First-principles data

1. Co2Ni4Pt3 (C2/m): r²SCAN+rVV10 near-Fermi-level density of states (DOS, window half-width ≈ 0.4 eV) 0.877 states/eV per atom, spin polarisation of the electronic states near the Fermi level -64.93 %, largest local magnetic moment (spin contribution) 2.140 μ_B, mixing energy relative to Ni2Pt and Co2Pt in the P-3m1 structure -17.28 meV per atom
2. AlB2-type VB2 (P6/mmm): SCAN near-Fermi-level density of states (DOS, window half-width ≈ 0.4 eV) 0.373 states/eV per atom